First-principles data

According to HSE06, Nb$_2$Ti$_2$BaO$_6$ (#139) has an atomic volume of 12.5 Å³/atom.
At the r²SCAN+U level, Ga2Ti2O7 (C2/m) shows a ΔH$_f$ of -2.67 eV per atom.
According to r²SCAN+rVV10, Sn2WO5 (P21/c) has a ΔH$_f$ of -1.89 eV per atom.
According to a fit to the RPA's screening (on r²SCAN's bands), Sn$_2$HgMgP$_4$ (#82) has a reciprocal screening length of 1.18 Å⁻¹.
At the r²SCAN+rVV10 level, TiRb$_2$TeO$_6$ (#225) shows a ΔH$_f$ of -2.06 eV per atom.
As measured, MgSiO3 (enstatite, Pbca) has a band gap of 8.8 eV (300 K, normal-incidence specular reflectance). According to r²SCAN, protoenstatite (MgSiO$_3$) has a calculated direct band gap of 5.54 eV.
According to r²SCAN, a (110)-oriented surface of CdGeN$_2$ (#33) (remark: may be polar) has a surface energy per unit area of 1.67 J m⁻².
At the Eliashberg theory (on r²SCAN's linear response, with PBEsol's spin-orbit correction) level, Pt$_8$La$_2$As (#38) shows a linear specific heat coefficient γ$_{el}$ (r2SCAN, incl. any SOC correction) of 13.85 mJ/(mol K²), an anisotropic Migdal–Eliashberg critical temperature T$_c$ (r²SCAN, SOC-corrected where applicable) of 0.0 K, a r2SCAN electron-phonon coupling constant λ including any spin-orbit correction of 0.30, a r2SCAN superconducting transition temperature from isotropic Eliashberg theory including any spin-orbit correction of 0.0 K, a λ⟨ω²⟩ of 48.5 meV² and a logarithmic average phonon frequency ω$_{log}$ in r2SCAN, including any spin-orbit correction of 10.4 meV.